Simulation summary

r2SCAN gives C₅Si₃Zr₂ (space group I4̄m2, no. 119) a formation energy from the elements of -0.2 eV/atom.